clean (0001) surface of ruthenium, tetrakis(dimethylamido)hafnium adsorbed on a full inhibitor layer of methanesulfonic acid (bound by MeSO3H → CH3SO3* + ½ H2; 5.7 per nm²), surface cell area 1.57 nm²
functional: optB88-vdW//r²SCAN+rVV10
remark: not checked against measurements
non-dissociative adsorption energy (negative if bound): -0.86 eV

an isolated pair of neutral Si and Nb atoms, lowest electronic state found, head-on collision, by centre-of-mass energy
functional: scalar-relativistic MP2
remark: not checked against measurements
distance of closest approach at 1000 eV: 0.518 angstrom
distance of closest approach at 3000 eV: 0.3458 angstrom

reaction SiH* → H* + Si* on Si-terminated ZrSi2(021) (axes c < a < b)
functional: rev-vdW-DF2
remark: this method missed its lab check
activation barrier relative to the adsorbed reactant: 0.49 eV

gas-phase reaction [In(SH)3]2 → 2 In(SH)3
functional: ωB97M(2)//PBE0-D3(BJ)
remark: not checked against measurements
ΔH_diss(298 K): 117.3 kJ mol⁻¹

amorphous organosilicate dielectric (SiCOH) averaging 0.67 methyl groups per silicon atom (simulated as Si27C18O45H54), one CO2 molecule, min.-energy site, 1 cell, d(center–nearest atom) = 2.65 Å in pristine glass, min. contact d(O···H) = 2.66 Å
functional: r²SCAN+rVV10
remark: not checked against measurements; the glass is a bond-switching model
solution energy (relative to the free gas, negative if bound): -0.45 eV
change in zero-point energy on dissolution: 0.03 eV

the gas-phase reaction CoI2 → CoI + I
functional: CCSD(T)//PBE0-D3(BJ)
remark: not checked against measurements; spin-orbit coupling is treated only roughly; a large T1 diagnostic
Δ_rH(298 K): 298.7 kJ mol⁻¹

nitrogen substituted on the oxygen site at the 180° domain wall on (010) in ferroelectric Pca2_1 HfO2, locally Pbca boundary, tetragonal motif reversed, polar layers not offset, defect with charge -1 at (0.25, 0.75, 0.25) in the paraelectric parent cell, O site in 3-fold coordination, 53 Å² of boundary per defect, boundary motion via O ions crossing the metal-atom plane
functional: r²SCAN on r²SCAN+rVV10 geometries
remark: not checked against measurements
barrier to domain-wall motion in the defect-free reference, same wall area: 0.856 eV

wurtzite AlN with Mg on 25% of the cation sites and Ta on 12.5% of the cation sites, (0001) film at -1% biaxial strain, one quasi-random Al30Mg12Ta6N48 cell
functional: r²SCAN+rVV10
mean Al charge state from Bader partitioning, positive for electron loss: 2.50 e
mean Ta charge state from Bader partitioning, positive for electron loss: 2.50 e
mean Mg charge state from Bader partitioning, positive for electron loss: 1.69 e
mean N charge state from Bader partitioning, positive for electron loss: -2.29 e

SiHBr2 adsorbed on the Mo (111) facet
functional: rev-vdW-DF2
remark: some starts fell apart, so it may be short-lived
shortest Br–Mo bond length between adsorbate and surface: 2.78 angstrom
shortest Si–Mo bond length between adsorbate and surface: 2.35 angstrom
shortest H–Mo bond length between adsorbate and surface: 2.06 angstrom
intra-adsorbate Br–Si bond length: 2.39 angstrom
intra-adsorbate Si–H bond length: 1.60 angstrom

Li5Sn2 [R-3m, rhombohedral], r2SCAN lattice parameters and atomic positions
functional: PBEsol
ballistic conductance per unit area across the (0001) plane: 0.316 ×10¹⁵ S/m²
ballistic conductance per unit area across the (10-10) plane: 0.317 ×10¹⁵ S/m²
ballistic conductance per unit area across the (11-20) plane: 0.311 ×10¹⁵ S/m²
ballistic conductance per unit area across the (10-11) plane: 0.322 ×10¹⁵ S/m²

MgO [Fm-3m], Ge migration by the interstitial mechanism, path: the lowest for long-range travel, charge +2
functional: r2SCAN
remark: not checked against measurements
lowest principal value of the migration dipole tensor, P_saddle − ⟨P_ground⟩ with the ground state averaged over its orientations (positive when it dilates the lattice): -8.8 eV
intermediate principal value of the saddle-point elastic dipole tensor relative to the orientation-averaged ground state (positive = expansive): 6.2 eV
highest principal value of the activation elastic dipole tensor (saddle point minus orientation-averaged ground state, positive for expansion): 14.0 eV

vacant O site in amorphous In–Ga oxide (In:Ga = 1:2), S5 (180-atom structural model)
functional: DD-PBE0
remark: a learned potential made the glass; not checked against measurements
CTL (+2/0) depth from the CBM, most stable site at each charge: 0.23 eV

amorphous GaZnO_x (Ga/Zn = 5/1), Ga atom (neighbours O at 1.84, 1.86, 1.88 and 1.88 Å; nearest metal Ga at 3.08 Å; 4.24 Å from the defect) at an O vacancy (charge +1; the missing O was bonded to 3 Ga and 1 Zn; nearest metals Ga at 1.7 Å, Ga at 2.1 Å, Ga at 2.1 Å, Zn at 2.7 Å and Ga at 3.5 Å)
functional: r2SCAN
remark: not checked against measurements; a learned potential made the glass; this method's Ga and In couplings were 30 to 70% too small in two measured radicals; the isotropic part lacks core polarization; this form is never the stable one in HSE06
⁶⁹Ga isotropic hyperfine coupling constant: 73.1 MHz
⁶⁹Ga principal HFCC (smallest in magnitude): 70.0 MHz
gallium-69 principal hyperfine parameter A of intermediate magnitude: 70.2 MHz
⁶⁹Ga hyperfine coupling A_zz (largest-magnitude principal value): 78.9 MHz

IrAl [Pm-3m, cubic], Ir lattice sites left vacant at random, Ir-site fraction 6%, overall site fraction 2.8/100
functional: r²SCAN on PBEsol geometries
DOS at E_F: 0.15 states/(eV atom)

NH2/NH-terminated amorphous Si3N4 (4.3 NH2/nm², 4.3 NH/nm²), reaction N-H* + SiH(NMe2)3 → N-Si(NMe2)3* + H2 (SiH(NMe2)3 = tris(dimethylamino)silane), surface cell area 1.16 nm²
functional: r²SCAN+rVV10
remark: this method missed its lab check on barriers; its edge-sharing tetrahedra may be unusually reactive; one patch of a glass that a learned potential made; the slab has a lower form
TS energy relative to separated reactants: 1.04 eV

amorphous SiO2 with 4.1 OH per nm², band of the antisymmetric C-H stretch of CH2 bonded to C and N (mixed with the symmetric C-H stretch of CH3 bonded to C; 2 modes per cell) at the reacting site after the step O-H* + O-Hf(NEtMe)3* → (O)2Hf(NEtMe)2* + HNEtMe (earlier: Hf(NEtMe)4 binds at O-H and loses NEtMe as HNEtMe), 1.5 nm² cell
functional: r²SCAN+rVV10
remark: such values missed their lab check in r2SCAN+rVV10; one small patch, and a learned potential made the glass; the product may have lower forms
harmonic band position averaged over modes with intensities as weights: 3022 cm-1
anharmonic frequency (Morse estimate): 2893 cm-1
harmonic wavenumber after deuteration (H → D): 2206 cm-1

D022 vanadium trialuminide, Strukturbericht D0_22
functional: PBEsol
remark: not checked against measurements
total Fermi surface area, summed over both spins: 4.44 Å⁻²
average carrier speed at the Fermi level: 2.57 ×10⁵ m/s
DOS at E_F: 0.248 states/(eV atom)

Hf2Au [I4/mmm, tetragonal], r2SCAN lattice parameters and atomic positions
functional: LAK + Boltzmann transport with a constant relaxation time
remark: the same calculation in r2SCAN missed its lab check on Hall coefficients for a constant mean free path
ordinary low-field Hall coefficient R_H for B ∥ a at 295 K (negative for electrons): 8.68 ×10⁻¹⁰ m³/C
ordinary Hall resistivity per unit field ρ_H/B at 295 K for weak B along c (negative for electron-like conduction): 1.61 ×10⁻¹⁰ m³/C
direction-averaged ordinary low-field Hall coefficient R_H at 295 K (negative for electrons): 6.33 ×10⁻¹⁰ m³/C

reaction SnH2F(g) → SnHF(g) + H(g)
functional: CCSD(T)//ωB97X-D3(BJ)
remark: not checked against measurements
0 K bond dissociation energy: 1.50 eV

4H-SiC [P63mc], Ga on Si's site, 4H polytype, charge 0, spin 1/2, on the hexagonal site of Si, about C1 symmetry, nucleus: C with 3 Si at 1.85 to 1.87 Å and 1 Ga at 2.01 Å, 3.26 Å from the atom with the most spin
functional: r²SCAN on HSE06 geometries
∫(ρ↑ − ρ↓) dV over the atom's Voronoi cell: 0.095 electrons

low-density a-InGaZnO4 (ρ = 4.75 g/cm³), O atom (neighbours Ga at 1.80 Å (which has 4 O), Ga at 1.92 Å (4 O), In at 2.24 Å (4 O); 1.96 Å from the defect) at an O vacancy (charge +1; the missing O was bonded to 1 In and 2 Ga; nearest metals In at 1.7 Å, Ga at 1.8 Å, Ga at 2.3 Å, Ga at 3.2 Å and Ga at 3.6 Å)
functional: LAK on r²SCAN geometries
remark: not checked against measurements; a learned potential made the glass; this form is never the stable one in HSE06
A_iso(¹⁷O): -53.4 MHz
principal ¹⁷O HFCC (smallest in magnitude): -45.1 MHz
¹⁷O hyperfine principal value (intermediate in magnitude): -45.9 MHz
principal ¹⁷O HFCC (largest in magnitude): -69.2 MHz

Ta [Im-3m], jump of one solute Ge atom into a neighboring Ta vacancy, 2.86 Å jump with fractional vector 0.5, 0.5, 0.5
functional: LAK + a wind-force scattering model
remark: the same calculation in r2SCAN missed its lab check; its sign is often wrong in transition metals
wind effective valence times resistivity, K, with the current parallel to the atomic jump (negative sign for a wind force along the electron flow): 91 micro-ohm cm

CH3N(CH3)CH2C(CH3)O* → CH3CCH2N(CH3)CH3* + O* on Al/Ni-terminated NiAl(110)
functional: optB88-vdW//rev-vdW-DF2
remark: the same calculation in rev-vdW-DF2 missed its lab check
activation barrier relative to the adsorbed reactant: 0.53 eV
apparent activation energy relative to the gas-phase reactant: -1.17 eV

tetragonal Ni12P5, r2SCAN lattice parameters and atomic positions
functional: r²SCAN + Boltzmann transport with a constant mean free path
remark: not checked against measurements
orbital contribution to the transverse MR ratio (3-axis avg., B·λ = 100 T·nm): 2.8 %
orbital contribution to the transverse MR ratio (3-axis avg., B·λ = 1000 T·nm): 64 %
orbital LMR at B × MFP = 100 T nm (mean of three axes): 1.2 %
orbital LMR at B × MFP = 1000 T nm (mean of three axes): 19 %

Ag diffusion within the Σ5 symmetric tilt grain boundary with (210) boundary plane and [001] tilt axis in fcc Cu
functional: PBEsol
remark: the same calculation in r2SCAN missed its lab check
E_a along [001], with any defect formation energy included: 1.26 eV
E_a along [1-20], with any defect formation energy included: 1.26 eV
minimum activation energy over directions, referenced to bulk diffusion: -0.66 eV
minimum Q_gb plus segregation energy, relative to lattice diffusion: -1.22 eV

gas-phase reaction e + HfCl2Br → HfClBr + Cl⁺ + 2e
functional: ωB97M-V//ωB97X-D3(BJ)
remark: not checked against measurements; spin-contaminated
thermochemical reaction threshold ΔE(0 K): 18.03 eV

gas-phase reaction SiHMe(OEt)2 → SiH(OEt)2 + Me
functional: a collision-limit estimate on ωB97M-V//PBE0-D3(BJ)
remark: not checked against measurements
log10 of the upper-bound first-order rate constant (s⁻¹) in the high-pressure limit at 200 °C: -25.9
log10 of the upper-bound first-order rate constant (s⁻¹) in the high-pressure limit at 300 °C: -18.1
log10 of the upper-bound first-order rate constant (s⁻¹) in the high-pressure limit at 400 °C: -12.6

amorphous WO3 with 4.1 OH per nm² (a model of tungsten's native oxide), reaction O-[C3H9Si]* + Ru(EtCp)2 → O-Ru(EtCp)* + [C3H9Si]EtCp (Ru(EtCp)2 = bis(ethylcyclopentadienyl)ruthenium) at a full inhibitor layer of (dimethylamino)trimethylsilane (bound by SiMe3(NMe2) + H* → SiC3H9* + C2H7N; 2.7 per nm²), less one molecule per cell,, 1.46 nm² cell, gas at 10 Pa
functional: transition-state theory on r²SCAN+rVV10
remark: not checked against measurements; from a constrained structure, not a true saddle; one patch of a glass that a learned potential made; the final products' energy is unknown; with estimated vibrations
log10 of the site-normalized net reaction rate in s⁻¹ at 150 °C, with competing channels neglected: -60.5
log10 of the site-normalized net reaction rate in s⁻¹ at 250 °C, with competing channels neglected: -49.2
log10 of the site-normalized net reaction rate in s⁻¹ at 350 °C, with competing channels neglected: -41.5

Pca2_1 HfO2 (110) slab in vacuum (8 cation layers), polar axis along c, 5 H2O adsorbed on each surface per 36 Å² cell
functional: PBEsol on r²SCAN+rVV10 geometries
remark: not checked against measurements; some molecules are loosely bound and turn easily; sensitive to the arrangement of H
abs(E_vac(top face) − E_vac(bottom face)): 0.21 eV

single gas-phase pair of neutral B and P atoms, lowest electronic state found, head-on collision, vs. center-of-mass energy
functional: scalar-relativistic LDA
remark: not checked against measurements
distance of closest approach at 1 eV: 1.268 angstrom
distance of closest approach at 3 eV: 1.220 angstrom
distance of closest approach at 10 eV: 1.104 angstrom
distance of closest approach at 30 eV: 0.920 angstrom
distance of closest approach at 100 eV: 0.651 angstrom
distance of closest approach at 300 eV: 0.4506 angstrom

the gas-phase ligand exchange SiHCl3 + SiH2I2 → SiCl3I + SiH3I
functional: PW6B95-D3(BJ)//ωB97X-D3(BJ)
remark: not checked against measurements
Δ_rH(298 K): 8.8 kJ mol⁻¹

vacancy-compensated Pb-doped Hf0.5Zr0.5O2 (monoclinic, P21/c) with 6.25% Pb on cation sites and 3.12% vacancies on O sites, no applied stress, one SQS realization with cell contents Hf15Zr15Pb2O62
functional: LDA
remark: not checked against measurements
energy relative to the polar orthorhombic Pca2_1 phase: -19.9 meV per formula unit